First-principles data

Within r2SCAN+rVV10, Ir(111)-supported Sb4 cluster (lowest heaped or upright form) is found to have a shortest Sb-Sb distance within the cluster of 2.76 Å, a shortest distance to a surface Ir atom of 2.58 Å, a net Bader charge on the cluster of 1.43 e, a net Hirshfeld spin moment on the cluster of 0.0 μB and an adhesion energy against the free cluster frozen in this shape (positive if bound) of 10.22 eV. Within LAK on r2SCAN geometries, BP (F-43m) with Se on 1.56% of the P sites (6.7×10²⁰ cm⁻³) (periodic array of neutral dopants, at the undoped r2SCAN lattice, no spin-orbit coupling) (remark: not checked against measurements) is found to have a band velocity relative to the undoped band's (corrected for the array's band folding, at the Fermi surface) of 0.98, a spectral weight kept by the unfolded band (at the Fermi surface) of 93 %, a share of the band on Se (at the Fermi surface) of 3.1 % and a share of the band on the replaced atom before doping (at the Fermi surface) of 1.0 %. Within rev-vdW-DF2, an antiparallel bilayer of GaSe-type InS on SnSe2 in AbC BaaB stacking (sites lettered from the bottom, anions in capitals, strained to a common lattice) (remark: not checked against measurements) is found to have a valence band maximum relative to the vacuum above of -6.250 eV and a conduction band minimum relative to the vacuum above of -5.565 eV. Within r2SCAN on HSE06 geometries, Nb on Al's site in alpha-Al2O3 [R-3c] (charge +1, spin 1/2, about C1 symmetry, nucleus: Al with 6 O at 1.84 to 1.98 Å, 3.29 Å from the atom with the most spin) is found to have a quadrupole coupling eQVzz/h of ²⁷Al of 2.23 MHz and a net spin on the atom (in its Voronoi cell) of 0.005 electrons. Co dissolved in PtAl2 [Fm-3m] (rich limits set by the pure elements or spontaneous vacancies, ignoring other compounds) was studied in PBEsol on r2SCAN geometries (remark: the same calculation in r2SCAN missed its lab check), where its equilibrium activation energy of diffusion by Al vacancies, from its most stable site (Pt-rich) equals 2.25 eV and its equilibrium activation energy of diffusion by Al vacancies, from its most stable site (Al-rich) equals 6.15 eV. The recoil ejection of NH2 from the surface of clean TiN(100) surface after addition of 5.6 H/nm² (kick along the outward normal to the group NH2 as a whole, which has 2 N-Ti bonds to the surface and whose N lies 0.71 Å below the highest atom, 0.71 nm² cell at 0 K, one trajectory after a recoil of 4.055 eV) was studied in r2SCAN molecular dynamics, where its rise of the NH2 (at 8 fs) equals 0.53 Å, its rise of the NH2 (at 16.95 fs) equals 1.02 Å, its rise of the NH2 (at 30.45 fs) equals 1.54 Å, its rise of the NH2 (at 48.45 fs) equals 2.03 Å and its rise of the NH2 (at 70.95 fs) equals 2.51 Å. An O atom (bonded to 1 In and 3 Ga; to 1 In and 2 Ga without the defect; 3.71 Å from the defect) at an O vacancy holding one H (charge -1; as H on metal; the missing O was bonded to 3 In and 1 Ga; nearest metals Ga at 1.9 Å, In at 2.4 Å, In at 2.6 Å, In at 2.7 Å and In at 3.1 Å) in amorphous In-Ga-O with In:Ga = 1:1 was studied in LAK on r2SCAN geometries (remark: such values missed their lab check; a learned potential made the glass; it may ionize in a larger cell; metals trap two of the electrons, and in HSE06 such forms are almost never as stable as charge +1; includes a lasting rearrangement of the glass), where its quadrupole coupling C_Q of ¹⁷O equals 4.88 MHz. Within r²SCAN, the O–Y complex (O_i–Y_La) in hexagonal La2O3 (charge 0, at a 6-fold site of O, C1 symmetry, atom: the defect's O, with 1 O, 1 Y and 3 La as neighbours) is found to have an on-site force constant (stiffest axis, with all other atoms held) of 27.7 eV/Å², an on-site force constant (middle axis, with all other atoms held) of 7.60 eV/Å² and an on-site force constant (softest axis, with all other atoms held) of 4.88 eV/Å². Within optB88-vdW//rev-vdW-DF2, the splitting of surface-bound SiH2I2 into adsorbed SiH2I and one iodine adatom on the silicon-terminated (112) face of tetragonal WSi2 precovered with 6.4 bromine atoms per square nanometer (1.24 nm² cell) (remark: the same calculation in rev-vdW-DF2 missed its lab check on clean surfaces' barriers; the layer has a lower arrangement that the search missed; the surface itself rearranges; the layer rearranges into a higher form than its reference, and a lower one may exist; it binds differently on the clean surface) is found to have an energy of the transition state less that on the clean surface, both relative to the gas of 1.79 eV. The band of the umbrella of CH3 bonded to Si (3 modes per cell) at the reacting site before the step O-SiMe3* + [AlMe2(OiPr)]2 → O-Al2Me3(OiPr)2* + SiMe4 (earlier: SiMe3(NMe2) binds at O-H and loses NMe2 as HNMe2) on hydroxylated (101) face of α-cristobalite SiO2 with 4.9 OH nm⁻² present as single silanols (1.6 nm² cell) was studied in GGA-PBEsol (remark: not checked against measurements; rough, from few k-points), where its infrared intensity (per cell, summed over both in-plane directions) equals 100 km/mol. Within r²SCAN, a Be dopant on a Rh site in RhSi [Pnma] (rich limits set by the pure elements or spontaneous vacancies, ignoring other compounds) (remark: not checked against measurements) is found to have a solution energy (Rh-rich, Be from bulk Be) of 2.29 eV and a solution energy (Si-rich, Be from bulk Be) of 0.60 eV. Within rev-vdW-DF2, Pt(CH2CHCH2)2 adsorbed on Si-terminated PtSi(011) (axes b < a < c) precovered with 2.5 H per nm² (1.58 nm² cell) (remark: this method missed its lab check on clean surfaces) is found to have an adsorption energy (negative if bound) of -3.77 eV and a change in adsorption energy from the clean surface (positive if weaker) of 0.11 eV. Within r²SCAN, an O atom (bonded to 2 In and 1 Ga; to 3 In and 1 Ga without the defect; 3.27 Å from the defect) at an O vacancy (charge 0; the missing O was bonded to 4 In; nearest metals In at 1.7 Å, In at 2.1 Å, In at 2.1 Å, In at 2.3 Å and Ga at 3.3 Å) in amorphous oxide with a metal composition of In:Ga:Zn = 3:2:1 (remark: not checked against measurements; a learned potential made the glass; with the core hole its sign may differ) is found to have an initial-state O 1s binding-energy shift (relative to its element's mean in the defect-free film) of 0.29 eV and an initial-state O 1s binding-energy shift (relative to the same atom without the defect) of -0.01 eV. Within PBE0-D3(BJ)/SMD//B3LYP-D4, the aqueous cleavage of the Ge-O bond of GeH(SiH3)2-OH (a cluster model of SiGe) by HCl (3 further explicit waters, etchant at 1 mol/L, its parts already together, associative path) (remark: this method missed its lab check) is found to have a Gibbs energy barrier at 25 °C (largest rise from the reactants or any minimum reached first) of 18.1 kJ/mol and a log10 of the Eyring rate per bond in s⁻¹ (25 °C, 1 mol/L of preassociated etchant) of 9.6. Within ωB97X-D3(BJ), the reactant complex of the gas-phase oxidative addition Rh(Me-amd)(CO)2 + Cl2 → Rh(Me-amd)Cl2(CO)2 (singlet; Me-amd: N,N'-dimethylacetamidinate) is found to have a Cl-Cl distance (bond that the reaction breaks) of 2.04 Å, a Cl-Cl Mayer bond order (bond that the reaction breaks) of 0.95, a Rh-Cl distance (shorter bond that the reaction forms) of 2.80 Å, a Rh-Cl Mayer bond order (shorter bond that the reaction forms) of 0.27, a Rh-Cl distance (longer bond that the reaction forms) of 4.83 Å and a Rh-Cl Mayer bond order (longer bond that the reaction forms) of 0.10. Within PBEsol on HSE06 geometries, the F–Sc complex (F_i–Sc_Si) in 4H-SiC [P6_3mc] (4H polytype, charge +1, spin 1/2, on the quasi-cubic site of Si, about Cs symmetry, nucleus: Si with 4 C at 1.86 to 1.89 Å, 4.47 Å from the atom with the most spin, mean of 2 alike) (remark: rough, as it's sensitive to the k-mesh; the isotropic part lacks core polarization) is found to have an isotropic ²⁹Si hyperfine coupling a of -0.99 MHz and an axial ²⁹Si hyperfine coupling b (A∥ = a + 2b) of -2.51 MHz. Within r2SCAN+rVV10, the band of the wag of SiH2 bonded to two O (mixed with the Si-O stretch of OH bonded to Si; one mode per cell) at the reacting site after the step O-SiH3* + H2O → O-SiH2(OH)* + H2 (earlier: SiH3(NiPr2) binds at O-H and loses NiPr2 as HNiPr2) on amorphous InGaZnO4 slab bearing 6.9 OH per square nanometer of surface (1.2 nm² cell) (remark: not checked against measurements; one small patch, and a learned potential made the glass; the product may have lower forms) is found to have an infrared intensity (per cell, field normal to the surface) of 0.0 km/mol. gaseous TeCl(NCO) (name: chloro(isocyanato)tellurium) was studied in binary-encounter-Bethe (BEB) theory on G0W0 levels//ωB97X-D3(BJ) (remark: not checked against measurements), where its total electron-impact ionization cross section at 10 eV equals 0.308 Å², its total electron-impact ionization cross section at 12 eV equals 0.798 Å², its total electron-impact ionization cross section at 15 eV equals 2.30 Å², its total electron-impact ionization cross section at 20 eV equals 5.09 Å², its total electron-impact ionization cross section at 30 eV equals 9.00 Å² and its total electron-impact ionization cross section at 50 eV equals 12.1 Å². BP (F-43m) with Ge on 6.25% of the P sites (2.7×10²¹ cm⁻³) (periodic array of neutral dopants, at the undoped r2SCAN lattice, no spin-orbit coupling) was studied in TASK on r2SCAN geometries (remark: not checked against measurements), where its Fermi level below the valence band edge (undoped host with as many holes in rigid bands) equals 0.623 eV and its density of states at the Fermi level (undoped host with as many holes in rigid bands) equals 7e+21 per eV per cm³. A Hf atom (bonded to 4 Cl and H) of intact adsorbed HfCl4 on Ge(100)-(2×1) with the dangling bond of every dimer atom saturated by one H (coverage 0.78 per nm²) was studied in r2SCAN on r2SCAN+rVV10 geometries (remark: less sure, as electrons probably drifted into a level that the hole pulls down), where its Bader charge of Hf (with the core hole, counting its charge) equals 2.27 e and its adsorbate's gain of Bader electrons with the core hole (which overstates the charge transfer) equals 0.26. Within r²SCAN, an O atom (bonded to 4 In; to 3 In without the defect; 2.50 Å from the defect) at an O vacancy holding one H (charge -1; as H on metal; the missing O was bonded to 4 In; nearest metals In at 2.0 Å, In at 2.3 Å, In at 2.3 Å, In at 2.3 Å and In at 3.6 Å) in amorphous In-Ga oxide (In:Ga = 3:1) (remark: not checked against measurements; a learned potential made the glass; it may ionize in a larger cell; metals trap two of the electrons, and in HSE06 such forms are almost never as stable as charge +1; without the cell's charged background, about 0.2 eV higher per unit of positive charge; with the core hole its sign may differ) is found to have an initial-state O 1s binding-energy shift (relative to its element's mean in the defect-free film) of -0.20 eV and an initial-state O 1s binding-energy shift (relative to the same atom without the defect) of 0.21 eV. Within r2SCAN with semicore states, an O atom (bonded to 2 In and 2 Zn at 1.97 to 2.19 Å) in amorphous oxide with a metal composition of In:Ga:Zn = 2:1:3 (defect-free, quenched sample 6) (remark: such values missed their lab check; a learned potential made the glass) is found to have a quadrupole coupling C_Q of ¹⁷O of 3.72 MHz. the aqueous cleavage of the Si-Ge bond of Si(GeH3)(SiH3)(OH)-GeH3 (a cluster model of SiGe) by OH⁻ (3 further explicit waters, etchant at 1 mol/L, an alternative to the lowest path found, direct path with no adduct) was studied in LC-ωPBE-D3(BJ)/SMD//B3LYP-D4 (remark: this method missed its lab check; ωB97M-V's barriers for Ge and SiGe are far above those from measured etch rates), where its Gibbs energy barrier at 25 °C (largest rise from the reactants or any minimum reached first) equals 62.7 kJ/mol. The band of the antisymmetric deformation of CH3 bonded to N (the higher in wavenumber of 2 such; 2 modes per cell) at the reacting site before the step NMe2* + H* → HNMe2 (earlier: HNMe2 dissociates at a bond to H) on bare Mo(110) (1.1 nm² cell) was studied in r2SCAN+rVV10 (remark: such values missed their lab check in r2SCAN+rVV10), where its harmonic wavenumber (intensity-weighted mean) equals 1476 cm-1 and its harmonic wavenumber with D in place of H equals 1068 cm-1.